Computed values

## Ca2Nb4IrPt3 intermetallic in Amm2
hybrid DFT (HSE06) results
remark: doubtful: it relaxed to a cell whose proportions differ from the given one's by over 8%
electronic DOS in a window of about ±0.4 eV centered on the Fermi energy: 0.514 states/eV per atom
mixing enthalpy with respect to I4/mmm CaNb2Ir2 and I4/mmm CaNb2Pt2: 0.033 meV/atom

## nickel phosphide (Ni8P) in I4/mmm, (100) facet, t_film = 10.9 Å
PET-OMat-S (machine-learned potential) results
surface energy γ: 2.29 J/m^2

## Sr2Zn2P3 in P-1, Pb substituting for P (4-fold site), 1 in 12
mBEEF results
calculated largest spacing between adjacent energy levels near the Fermi level: 0.417 eV
calculated E_gap (HOMO-LUMO): 0.000 eV

## zirconium nickel aluminum antimonide (Zr2Ni4AlSb) in C2/m
DFT (PBEsol) results
mean atomic volume: 14.9 Å^3/atom

## WO2Cl2 in Cc, sheet, 3 layers
MGGAC results
IP: 8.70 eV

## titanium gallium carbide (Ti2GaC) in R-3m, neutral carbon-on-gallium antisite (C_Ga), cell size N_atoms = 64
DFT (PBEsol) results
electronic DOS in a window of about ±0.4 eV centered on the Fermi energy: 0.413 states/eV per atom

## Ag4In intermetallic in R-3m, (10-11) facet, t_film = 10.3 Å
DFT (LDA) results
vacuum work function: 4.42 eV

## scandium titanium iron antimonide (Sc3Ti3FeSb2) in P-62m
PBEsol+DMFT results
calculated E_gap: 0.00 eV

## barium gold germanide (BaAuGe), (11-20)-oriented film, ~9 Å thick, indexed on the ordered crystal's axes
hybrid DFT (HSE06) results
vacuum work function: 3.22 eV

## LiSrP in P-6m2, (11-20) surface, 6.4 Å film
DFT (r2SCAN) results
IP: 3.27 eV

## ordered Ru3Al2Si0.5Ge0.5 in C2/m
r2SCAN+rVV10 results
remark: doubtful: it includes the strain energy of another functional's geometry
formation energy per atom: -0.69 eV per atom

## FrPbBi intermetallic in Imm2, (010) facet, t_film = 14.3 Å
PET-MAD-S 1.6 (machine-learned potential) results
surface energy γ: 0.18 J/m^2

## RuIrCu, (101) film, about 10 Å thick, with Ag for the outermost Cu
vdW-DF-C09 results
vacuum work function: 4.57 eV

## Zr6FeCo5 intermetallic in Cmmm, (010) facet, t_film = 6.7 Å
hybrid DFT (HSE06) results
net magnetization: 0.38 μ_B/atom

## Sr2IrNi intermetallic in R3m
hybrid DFT (HSE06) results
electronic DOS in a window of about ±0.4 eV centered on the Fermi energy: 0.590 states/eV per atom

## MgIr2Sn2 intermetallic in P-3m1, (11-20) facet, t_film = 8.9 Å
DFT (PBEsol) results
electronic DOS in a window of about ±0.2 eV centered on the Fermi energy: 0.564 states/eV per atom

## CoPtCu2 in P4mm, (110) surface, 5.6 Å film
HISS results
remark: doubtful: it includes the strain energy of another functional's geometry
surface energy γ: 1.63 J/m^2

## (110) PRbS3 surface in Immm, t_film = 10.7 Å
TASK results
CBM depth below vacuum: 2.56 eV

## Ba4Ga8PSe15 in P2
DFT (r2SCAN) results
maximum atom-resolved spin moment: 0.449 μB

## indium aluminum phosphide (InAl2P3) in Cc
hybrid DFT (HSE06) results
Debye temperature from elastic wave velocities: 440.5 K

## (100) zircon-type LuO4V surface, t_film = 7.0 Å
r2SCAN+D3(BJ)-ATM results
remark: doubtful: it includes the strain energy of another functional's geometry
surface energy γ: 0.78 J/m^2

## HfTaMn2 intermetallic in P4/mmm, (110) facet, t_film = 6.5 Å
BEEF-vdW results
electronic DOS in a window of about ±0.2 eV centered on the Fermi energy: 1.123 states/eV per atom
spin polarization near the Fermi level: -45.78 %
maximum atom-resolved spin moment: 1.905 μB

## ordered GaTe0.5Se0.375S0.125 in P1, substitutional cadmium impurity at the gallium site (Cd_Ga) (site 3 of 8), 1-in-16 replacement
DFT (LDA) results
remark: doubtful
total spin magnetic moment of the cell: 0.489 μB
maximum atom-resolved spin moment: 0.052 μB

## CoZnSn in Ama2, (100) surface, 10.3 Å film
hybrid DFT (HSE06) results
electronic DOS in a window of about ±0.2 eV centered on the Fermi energy: 0.309 states/eV per atom

## magnesium cadmium zinc sulfide (MgCd4ZnS6) in Pm, neutral fluorine interstitial (F_i), cell size N_atoms = 24
DFT (r2SCAN) results
greatest distance moved by any host atom: 0.363 angstrom

## PtS6Se2Sn3 in P3m1, substitutional arsenic impurity at the selenium site (As_Se) (next to 3 Pt), 1-in-6 replacement
HSE06+D3(BJ) results
remark: doubtful: it includes the strain energy of another functional's geometry
energy of substitution: 1.10 eV

## lead zirconium oxide (PbZrO3) in P21/c, (100) facet, t_film = 13.9 Å
hybrid DFT (HSE06) results
mean nearest-neighbor separation: 2.067 angstrom
film thickness (nucleus to nucleus): 12.30 angstrom
minimum interatomic distance: 1.930 angstrom

## Pd6Ag5Bi intermetallic in Cmmm, (010) facet, t_film = 18.7 Å
DFT (PBEsol) results
surface energy γ: 1.42 J/m^2

## La3RuIn intermetallic in P63/mmc, (10-10) facet, t_film = 13.0 Å
DFT (PBEsol) results
electronic DOS in a window of about ±0.2 eV centered on the Fermi energy: 0.868 states/eV per atom

## (001) O3SeSr surface in P21/m, t_film = 12.5 Å
DFT (PBEsol) results
CBM depth below vacuum: 2.06 eV

## magnesium yttrium sulfide (MgY8S4) in C2/m, neutral carbon interstitial (C_i), cell size N_atoms = 26
hybrid DFT (HSE06) results
electronic DOS in a window of about ±0.4 eV centered on the Fermi energy: 0.499 states/eV per atom

## ordered ScSbSe1.5Te1.5 in Cm, two-dimensional (2D) nanosheet, 2 monolayers
HSE06+D3(BJ) results
calculated smallest direct gap: 0.376 eV